First-principles data

Ag6InPb (space group P4/mmm)
functional: PET-OMAD-S (machine-learned potential)
volume per atom: 18.5 Å3/atom